DFT results

Compound, Space group, System, Theory, Remark, Result
an extra B atom in amorphous W2N, -, "in one cell, at the most stable site, with nearby atoms W 2.14, W 2.19, W 2.20, W 2.29, W 2.29, W 2.37, W 2.49 Å away", r²SCAN, "a most stable site has a host atom moved to another place, and a lower one may have been missed; a learned potential made the glass", vibrational frequency of B in the fixed host (lowest of three modes) 445 cm⁻¹; vibrational frequency of B in the fixed host (middle of three modes) 653 cm⁻¹; vibrational frequency of B in the fixed host (highest of three modes) 761 cm⁻¹
"Si(100)-(2×1), with one H on each dimer atom", -, "etch step F2(g) → F (on a further Si and a further Si) + F (on the site's neighbour Si), with the surface's Si-Si parted (the first reaction of F2 near the Si-Si back bond of (*Si)2(*SiH)SiH; biaxially strained by -2%), 1.14 nm² cell", r2SCAN+rVV10, "its k-points omit Γ, so the gap may be too wide", "highest occupied level of the slab (before the step, relative to vacuum) -5.05 eV; lowest unoccupied level of the slab (before the step, relative to vacuum) -3.39 eV"
cubic titanium nitride, "Fm-3m, no. 225", "vacancy-mediated migration of indium, substitutional on the N site, paired with a N vacancy, chemical potentials limited by the elemental phases or spontaneous vacancy formation, competing compounds neglected", RPBE on r2SCAN geometries, the same calculation in r2SCAN missed its lab check; an upper bound; diffusion in real samples may be far faster, activation energy of diffusion with equilibrium vacancies (Ti-rich) 2.64 eV; activation energy of diffusion with equilibrium vacancies (N-rich) 4.41 eV
amorphous InGaZnO4 generated with a cooling rate of 270 K/ps, -, "O atom (bonded to 2 In, 1 Ga and 1 Zn; 2.72 Å from the defect) at two interstitial H from a split H2 (charge 0; as one H on metal and a hydroxyl; the metals nearest to either H are Zn at 1.7 Å, In at 2.1 Å, Zn at 2.5 Å, Zn at 2.5 Å and In at 2.7 Å)", r²SCAN, such values missed their lab check; a learned potential made the glass, quadrupole coupling C_Q of ¹⁷O -1.50 MHz; field-gradient asymmetry η 0.09
rutile tin dioxide, -, "tin-site ruthenium (RuSn), total spin moment of 3 μB in the +1 charge state and 2 μB in the 0 charge state", r²SCAN, "such barriers missed their lab check, and real ones can be far lower", classical capture barrier from the configuration-coordinate curves (electron capture at charge +1) 0.04 eV; Marcus capture barrier (electron capture at charge +1) 0.05 eV; classical capture barrier from the configuration-coordinate curves (hole capture at charge 0) 0.02 eV; Marcus capture barrier (hole capture at charge 0) 0.02 eV
cubic niobium, "Im-3m, no. 229", Rh dissolved, optB86b-vdW on r2SCAN geometries, the same calculation in r2SCAN missed its lab check, "equilibrium activation energy of diffusion as an interstitial, from its most stable site 3.62 eV"
ligand exchange between Si(OCH3)4 and SiH3N(CH3)2 to give Si(N(CH3)2)(OCH3)3 and SiH3OCH3 in the gas phase, -, -, transition-state theory with Eckart tunneling on r2SCAN-D4//ωB97X-D3(BJ), not checked against measurements, "log10 of the rate constant in cm³ molecule⁻¹ s⁻¹ (100 °C, high-pressure limit) -24.1; log10 of the rate constant in cm³ molecule⁻¹ s⁻¹ (200 °C, high-pressure limit) -22.7; log10 of the rate constant in cm³ molecule⁻¹ s⁻¹ (300 °C, high-pressure limit) -21.6; log10 of the rate constant in cm³ molecule⁻¹ s⁻¹ (400 °C, high-pressure limit) -20.9"
cubic silicon carbide, "F-43m, no. 216", "tensile loading in the [221] direction, uniaxial stress state", r²SCAN, -, "transverse strain (along [1-10], at 15% tensile strain) 0.4 %; transverse strain (along [1-10], at 17.5% tensile strain) 0.5 %; transverse strain (along [1-10], at 18.1% tensile strain) 0.5 %; transverse strain (along [1-10], at 18.8% tensile strain) 0.5 %; transverse strain (along [1-10], at 20% tensile strain) 0.5 %"
hexagonal ruthenium, "P63/mmc, no. 194", "cleavage along a (0001) plane doped with Al at Ru sites, Al areal density 15.79 nm⁻², i.e. 1 per 2D primitive cell, uncharged cell, interlayer spacing 2.13 Å at the cut", PBEsol on rescaled r2SCAN geometries, not checked against measurements, relaxed work of separation (both faces together) 5.20 J/m²
SiHI2 adsorbed on Si-terminated MnP-type RhSi(011) (axes b < a < c) precovered with 8.8 Cl per nm², -, 1.58 nm² cell, r2SCAN+rVV10//rev-vdW-DF2, the same calculation in rev-vdW-DF2 missed its lab check on clean surfaces, "formation energy (against HI(g), SiH4(g) and H2(g)) -2.70 eV"
amorphous indium gallium zinc oxide with an atomic ratio of In:Ga:Zn = 1:1:2, -, "In atom (neighbours O at 2.08, 2.12, 2.16 and 2.19 Å; nearest metal Zn at 3.30 Å; 2.06 Å from the defect) at an O vacancy with one H 4.3 Å away (charge 0; as H on metal; the missing O was bonded to 2 In and 2 Zn; the metals nearest to the vacant site are Zn at 1.9 Å, In at 2.1 Å, Zn at 2.2 Å, Zn at 2.6 Å and Zn at 3.2 Å)", r²SCAN, a learned potential made the glass; it may ionize in a larger cell; this form is never the stable one in HSE06, net s spin on the atom (in its PAW sphere) 0.042 electrons; net p spin on the atom (in its PAW sphere) 0.021 electrons; net d spin on the atom (in its PAW sphere) 0.006 electrons
cyclo-C(CH2CH3)(SiH)CHCHCHCH_ads at the Co/Si-terminated CoSi2(110) surface, -, -, optB88-vdW//rev-vdW-DF2, the same calculation in rev-vdW-DF2 missed its lab check, "formation energy (against CH4(g), SiH4(g) and H2(g)) 5.60 eV"
hexagonal beryllium oxide, "P63mc, no. 186", "hexagonal wurtzite, tensile loading parallel to [0001], cell otherwise free to deform", HSE06 on r2SCAN geometries, on a coarse k-mesh that may miss the band edges, band gap (at r2SCAN's highest stress) 8.21 eV
F-decorated O vacancy close to the interface of HfO2 on Si(001), -, d = 1.1 Å from interface 1 (upper Si(001)/a-HfO2 interface) into amorphous HfO2, HSE06, one site in one model; includes a wider rearrangement of the stack; this method missed its lab check, transition level above valence band of Si (+1/-1) 1.05 eV
"hydroxylated α-Al2O3 substrate, (0001) face, bridging OH site density 15.3 nm⁻²", -, "reaction O-H* + VOCl3 → O-VOCl2* + HCl (first ligand exchange), slab model with a 1.37 nm² lateral cell", r2SCAN+rVV10, -, length of the new V-O bond in the product 1.68 Å
splitting of SiH3-GeH3 (model cluster for SiGe) at its Si–Ge bond by the HF2⁻ anion together with the NH4⁺ cation in aqueous medium, -, "3 additional explicit water molecules, 1 M preassociated etchant, associative pathway", ωB97M-V/SMD//B3LYP-D4, this method missed its lab check, "Gibbs energy of the reactant complex relative to the separated reactants (25 °C) 28.3 kJ/mol; Gibbs energy of the first transition state relative to the separated reactants (Si-F forms and 2 H transfers, 25 °C) 73.2 kJ/mol; Gibbs energy of the first intermediate relative to the separated reactants (adduct, 25 °C) 61.0 kJ/mol; Gibbs energy of the second intermediate relative to the separated reactants (with the bond broken and a new group on the center, 25 °C) 72.8 kJ/mol; Gibbs energy of the third transition state relative to the separated reactants (H transfer, 25 °C) 77.3 kJ/mol; Gibbs energy of the product complex relative to the separated reactants (25 °C) -62.3 kJ/mol"
clean copper (100) surface, -, "ordered monolayer of the sulfonic acid C4H10O3S (R-SO3H → RSO3* + ½ H2, R = butyl), 1-molecule cell, 3.94 molecules/nm²", r2SCAN+rVV10 on rev-vdW-DF2 geometries, this kind of calculation missed its lab check; such changes were mostly too negative, change in work function on coating -2.07 eV
Ta2AlC, P63/mmc, interstitial Ag, PBEsol on r2SCAN geometries, not checked against measurements, solution energy (against bulk Ag) 2.06 eV
gas-phase reaction Hf(CH3O)3Cp + SiH3NHSiH3 → Hf(N(SiH3)2)(CH3O)3 + CpH, -, second reactant: a molecular model of an imide bridge; surface modeled: silicon nitride, ωB97X-D3(BJ), -, reaction entropy at 298 K and 1 bar 15.1 J/(mol K)
lone Ti adatom at a square-microfaceted A step on Pd(111), -, -, transition-state theory on PBEsol, "the same calculation in r2SCAN+rVV10 missed its lab check on barriers; the adatom is metastable, as it's lower once it enters or rearranges the surface; only a scale, as the barrier is under 3 kT", rate per path of hopping on the terrace (250 °C) 2.6e+11 s⁻¹; rate per path of hopping on the terrace (400 °C) 4.8e+11 s⁻¹
"aqueous cleavage of the Si-Ge bond of Si(OH)-Ge at a corner of a ten-atom cage cut from silicon and capped with H, as on a (111) face, with Si elsewhere (a cluster model of SiGe) by F⁻", -, "explicit solvation by 3 further H2O, 1 mol dm⁻³ etchant, by an associative mechanism", ωB97M-V/SMD//B3LYP-D4, "this method missed its lab check; no saddle was found, so a constrained structure stands in for it", electronic energy of the second transition state relative to the separated reactants (Si-Ge breaks) -35.7 kJ/mol
amorphous indium gallium zinc oxide with an atomic ratio of In:Ga:Zn = 2:1:1, -, "9 non-hydroxyl O atoms (those within 4 Å of the defect) at interstitial H (charge -1; as a hydroxyl; nearest metals Zn at 2.6 Å, In at 2.7 Å, In at 3.0 Å, In at 3.1 Å and In at 3.1 Å)", r²SCAN, "not checked against measurements; a learned potential made the glass; metals trap two of the electrons, and in HSE06 such forms are almost never as stable as charge +1; includes a lasting rearrangement of the glass; without the cell's charged background, about 0.2 eV higher per unit of positive charge", mean initial-state O 1s binding-energy shift (relative to the same atoms without the defect) -0.11 eV
non-crystalline In-Ga oxide of metal composition In:Ga = 2:1, -, "O atom (bonded to 1 In and 2 Ga; to 2 In and 1 Ga without the defect; 3.50 Å from the defect) at interstitial H (charge -1; as a hydroxyl; nearest metals In at 2.6 Å, In at 2.6 Å, Ga at 2.8 Å, Ga at 2.9 Å and In at 2.9 Å)", LAK on r2SCAN geometries, "such values missed their lab check; a learned potential made the glass; it may ionize in a larger cell; metals trap two of the electrons, and in HSE06 such forms are almost never as stable as charge +1; includes a lasting rearrangement of the glass", quadrupole coupling C_Q of ¹⁷O 4.48 MHz
the aqueous cleavage of the Si-O bond of Si(OSiH3)(CH3)2-OSiH3 (a cluster model of a low-k organosilicate) by HF with H3PO4, -, "3 further explicit waters, etchant at 1 mol/L, its parts already together, associative path", B3LYP-D4/C-PCM, this method missed its lab check, Gibbs energy rise at 25 °C (between the two points that set ωB97M-V's barrier) 90.6 kJ/mol
monolayer MoTe2 with an adsorbed In_3 cluster, -, not reacted with the substrate, PBEsol, the same calculation in r2SCAN+rVV10 missed its lab check, energy of the heaped or upright form less the flat-lying form 0.42 eV
"W(110), with half a layer of O in threefold hollows (2×1)", -, "Mo atom (in F5Mo; bonded to 5 F, and to O of the surface) of reacted MoF6 (split into F5Mo (on O and W) and F (on W)), coverage 0.88 per nm²", r2SCAN on r2SCAN+rVV10 geometries, other products may be lower, "Bader charge of Mo (ground state) 2.74 e; Bader charge of Mo (with the core hole, counting its charge) 2.32 e; adsorbate's gain of Bader electrons with the core hole (which overstates the charge transfer) 1.26"
the reaction IrCl(CO)3* → IrCl(CO)2* + CO* on Al/Ir-terminated IrAl(110) precovered with 2.0 CH3CH(CH2)CH3 per nm², -, 1.02 nm² cell, r2SCAN+rVV10//rev-vdW-DF2, the same calculation in rev-vdW-DF2 missed its lab check on clean surfaces' barriers; the clean surface's value is doubtful; further bonds break past the saddle, "energy of the transition state less that on the clean surface, both relative to the gas -0.18 eV"
Q³ α-cristobalite SiO2(101) surface (4.9 SiOH nm⁻²), -, "band of the O-H stretch of hydrogen-bonded OH bonded to Ta (one mode per cell) at the reacting site after the step Ta-O-H* + HfCl4 → Ta-O-HfCl3* + HCl (earlier: TaCl5 binds at O-H and loses Cl as HCl, then H2O replaces the grafted group's Cl with OH, releasing HCl (four times)), computational cell 1.6 nm² in area", rev-vdW-DF2, such values missed their lab check in r2SCAN+rVV10; the product may have lower forms, harmonic wavenumber 3297 cm-1
one W atom incorporated in the a-SiC:H network with 42% H, -, "charge q = +3, EF − E_VBM = Eg/2, mean of the per-cell minimum-energy sites", r²SCAN, not checked against measurements; the glass is a bond-switching model; charge or spin leaves the guest in some cells, solution energy (against bulk W) 8.26 eV; solution energy (against a free W atom) 0.34 eV
bare rutile TiO2(110), -, "ordered monolayer of the carboxylic acid C12H22O2 (R-COOH → RCOO* + H*, R = undec-10-enyl, H* on a surface anion), 2.61 molecules per nm², 1 per cell", rev-vdW-DF2, this kind of calculation missed its lab check; sensitive to the slab's thickness; such changes were mostly too negative, "change in work function on coating (the step in the vacuum level, with no band bending) -1.41 eV"
cubic indium phosphide, "F-43m, no. 216", "indium-site iridium (IrIn), charge-state-specific ground-state geometry", r²SCAN, the spin is unsure, lowest principal value of the elastic dipole (positive if it expands the crystal) (charge 0) -10.0 eV; middle principal value of the elastic dipole (positive if it expands the crystal) (charge 0) -5.3 eV; highest principal value of the elastic dipole (positive if it expands the crystal) (charge 0) -5.3 eV
"CH2CN* → CHCN* + H* on η2-CuAl(001) (Al/Cu-terminated, axis convention b < c < a)", -, -, r2SCAN+rVV10//rev-vdW-DF2, not checked against measurements, reaction energy (each species adsorbed separately) 0.48 eV